First-principles data

1. InGaZnO₄ in the amorphous state, O atom (bonded to 1 In, 1 Ga and 1 Zn; 2.82 Å from the defect) at interstitial H (charge -1; as a hydroxyl; nearest metals Ga at 2.4 Å, Ga at 2.4 Å, Zn at 2.6 Å, Zn at 3.1 Å and Zn at 3.1 Å): DFT-r2SCAN (remark: such values missed their lab check; a learned potential made the glass; metals trap two of the electrons, and in HSE06 such forms are almost never as stable as charge +1; includes a lasting rearrangement of the glass; the sign means little, as η is near 1) quadrupole coupling C_Q of ¹⁷O 3.99 MHz, field-gradient asymmetry η 0.98
2. V/N co-substituted rutile TiO₂ (1 Ti-site V and 1 O-site N per 8 f.u.), lowest-energy ordering found, stress-free Cm structure, ideal rutile setting with a ≤ b, clamped single-domain response at 0 K: r²SCAN+rVV10 with PBEsol's Born charges and ε∞ (remark: this method missed its lab check; the cell is polar, so this may be a frozen ferroelectric's response; undoped rutile TiO2 comes out much too soft) mean static permittivity 139, static permittivity along a 110, static permittivity along b 110, static permittivity along c 198
3. Mo(NH₂) + Cl⁻ channel of DEA to gaseous MoCl(NH₂): CCSD(T)//ωB97X-D3(BJ) (remark: not checked against measurements; a structure keeps a stray imaginary mode) thermochemical threshold energy at 0 K 0.95 eV
4. α-cristobalite SiO2(101) with 4.9 single silanols per nm², N atom (in C4H14N3Sn; bonded to 2 H and Sn; accepting an H bond from O) of the adsorbed product of the step O-Sn(NMe2)3* + NH3 → O-Sn(NH2)(NMe2)2* + HNMe2 (earlier: Sn(NMe2)4 binds at O-H and loses NMe2 as HNMe2), coverage 0.61 per nm²: HSE06 ΔSCF on r²SCAN+rVV10 geometries (remark: its lab check passed, but had no case like this; the product may have lower forms) core-level N 1s binding energy (from the vacuum level of the adsorbate-free surface, calibrated to one measured line) 404.78 eV